DFT results

Compound & System & Theory & Remark & Result \\
\hline
interstitial O atom in the vicinity of the a-Al$_2$O$_3$/a-InGa$_3$Zn$_2$O$_8$ interface & 4.4 Å into the amorphous InGa3Zn2O8 from interface 1, bonded to 1 In + 2 O at charge +2, bonded to 1 Ga + 1 In + 1 Zn at charge -2 & DFT-r2SCAN & one site in one model; a metastable level in HSE06; the glass itself may hold the carrier; the defect moves or rebonds away from this site; its depth differs with its charge; the same calculation in HSE06 missed its lab check & transition level above valence band of amorphous InGa3Zn2O8 (0/-1) 0.82 eV; transition level above valence band of amorphous InGa3Zn2O8 (-1/-2) 0.47 eV \\
Mg on Ga's site near the interface of amorphous HfO2 on amorphous InGa3Zn2O8 & 2.9 Å into the amorphous InGa3Zn2O8 from interface 1 & DFT-HSE06 & one site in one model; involves a charge at which the stack's own anions bond to each other; this method missed its lab check & transition level above valence band of amorphous InGa3Zn2O8 (+1/0) 1.44 eV \\